First-principles data

a 5-atom Ti cluster on monolayer MoSe2 by r2SCAN+rVV10 (remark: this method missed its lab check; reactions weren't searched for, so a lower one may exist) => energy of a form that breaks surface bonds, relative to the lowest intact form -3.94 eV